First-principles data

the scandium nickel copper silicide ScNiCuSi<sub>2</sub> (I-4m2, No. 119) was studied in r2SCAN, where its shortest Cu–Si distance equals 2.30 Å, its shortest Ni–Si distance equals 2.30 Å, its nearest-neighbour spacing d(Si–Si) equals 2.30 Å and its shortest Sc–Si distance equals 2.91 Å. C<sub>19</sub>H<sub>17</sub>NS<sub>2</sub> (P-1, No. 2) was studied in r2SCAN+rVV10, where its shortest C–H distance equals 1.08 Å, its shortest C–N distance equals 1.33 Å, its nearest-neighbour spacing d(C–C) equals 1.39 Å and its shortest C–S distance equals 1.76 Å. CsSrSbSe<sub>4</sub> (P2<sub>1</sub>/m, No. 11) was studied in r2SCAN+rVV10, where its shortest Sb–Se distance equals 2.47 Å, its shortest Sr–Se distance equals 3.15 Å and its shortest Cs–Se distance equals 3.54 Å. Within r2SCAN+rVV10, Na2Ni2NpTe4 (C2/m) is found to have a shortest Ni–Te distance of 2.59 Å, a shortest Np–Te distance of 3.04 Å and a shortest Na–Te distance of 3.25 Å. Within r2SCAN, Mo<sub>2</sub>Cr<sub>4</sub>Ge<sub>3</sub>C<sub>3</sub> (C2/c, No. 15) is found to have a shortest Mo–C distance of 2.00 Å, a shortest Cr–C distance of 2.05 Å and a shortest Cr–Ge distance of 2.61 Å. Within r2SCAN, KCuPO<sub>4</sub> (P2<sub>1</sub>, No. 4) is found to have a shortest P–O distance of 1.51 Å, a shortest Cu–O distance of 1.90 Å and a shortest K–O distance of 2.64 Å. the uranium tin fluoride USnF<sub>6</sub> (P2/c, No. 13) was studied in r2SCAN+rVV10, where its shortest Sn–F distance equals 2.15 Å and its shortest U–F distance equals 2.21 Å. the potassium barium thorium telluride K<sub>2</sub>BaThTe<sub>4</sub> (P2/m, No. 10) was studied in r2SCAN+rVV10, where its shortest Th–Te distance equals 3.11 Å, its shortest Ba–Te distance equals 3.42 Å and its shortest K–Te distance equals 3.43 Å. Within r2SCAN, intermetallic Ta<sub>6</sub>VMo<sub>5</sub> (Immm, No. 71) is found to have a shortest Ta–Mo distance of 2.76 Å and a shortest Ta–V distance of 2.79 Å. Within r2SCAN+rVV10, the gold tin telluride Au<sub>3</sub>Sn<sub>2</sub>Te<sub>2</sub> (C2/m, No. 12) is found to have a shortest Au–Sn distance of 2.73 Å and a shortest Au–Te distance of 2.84 Å. the lanthanum gold zinc germanide La<sub>2</sub>Au<sub>4</sub>Zn<sub>3</sub>Ge (P-4m2, No. 115) was studied in r2SCAN, where its shortest Au–Zn distance equals 2.52 Å, its shortest Au–Ge distance equals 2.61 Å and its shortest La–Zn distance equals 3.39 Å. Within r2SCAN+rVV10, the potassium chromium neptunium telluride K<sub>2</sub>CrNpTe<sub>4</sub> (P2/m, No. 10) is found to have a shortest Cr–Te distance of 2.88 Å, a shortest Np–Te distance of 3.10 Å and a shortest K–Te distance of 3.39 Å. Within r2SCAN, the tantalum molybdenum gallium carbide TaMoGaC (P-3m1, No. 164) is found to have a shortest Mo–C distance of 2.12 Å, a shortest Ta–C distance of 2.17 Å and a shortest Mo–Ga distance of 2.73 Å. intermetallic YNb<sub>2</sub>Ru<sub>2</sub> (I4/mmm, No. 139) was studied in r2SCAN, where its nearest-neighbour spacing d(Ru–Ru) equals 2.53 Å, its shortest Nb–Ru distance equals 2.57 Å and its shortest Y–Ru distance equals 3.34 Å. Within r2SCAN, the titanium cobalt silicide Ti<sub>2</sub>Co<sub>3</sub>Si<sub>2</sub> (R3m, No. 160) is found to have a shortest Ti–Co distance of 2.36 Å and a shortest Co–Si distance of 2.39 Å. intermetallic MnPdAu<sub>2</sub> (P4/mmm, No. 123) was studied in r2SCAN, where its nearest-neighbour spacing d(Au–Au) equals 2.77 Å, its shortest Mn–Au distance equals 2.78 Å and its shortest Pd–Au distance equals 2.80 Å. BaNi2Si2 (I4/mmm) was studied in r2SCAN, where its shortest Ni–Si distance equals 2.26 Å and its shortest Ba–Si distance equals 3.48 Å. Within r2SCAN, YPO (Pnma, No. 62) is found to have a nearest-neighbour spacing d(P–P) of 2.27 Å and a shortest Y–O distance of 2.28 Å. Within r2SCAN, intermetallic Ni<sub>6</sub>ZnAl (P4/mmm, No. 123) is found to have a shortest Ni–Al distance of 2.49 Å, a nearest-neighbour spacing d(Ni–Ni) of 2.49 Å and a shortest Ni–Zn distance of 2.49 Å. Within r2SCAN+rVV10, C<sub>6</sub>H<sub>6</sub>BiCl<sub>4</sub>N<sub>3</sub> (P-1, No. 2) is found to have a shortest N–H distance of 1.02 Å, a shortest C–H distance of 1.08 Å, a nearest-neighbour spacing d(N–N) of 1.31 Å, a shortest C–N distance of 1.36 Å, a shortest H–Cl distance of 2.26 Å and a shortest Bi–Cl distance of 2.53 Å. Within r2SCAN+rVV10, the silver bismuth chloride AgBi<sub>2</sub>Cl<sub>8</sub> (P-1, No. 2) is found to have a shortest Ag–Cl distance of 2.45 Å and a shortest Bi–Cl distance of 2.64 Å. RbCeIn2Br6 (R3) was studied in r2SCAN+U, where its shortest Ce–Br distance equals 2.91 Å, its shortest In–Br distance equals 3.22 Å and its shortest Rb–Br distance equals 3.37 Å. MgZrSn (P4/nmm) was studied in r2SCAN, where its shortest Zr–Sn distance equals 2.91 Å and its nearest-neighbour spacing d(Mg–Mg) equals 2.92 Å. Within r2SCAN, the titanium iron arsenide Ti<sub>3</sub>FeAs<sub>2</sub> (P-4m2, No. 115) is found to have a shortest Ti–Fe distance of 2.57 Å and a shortest Ti–As distance of 2.59 Å.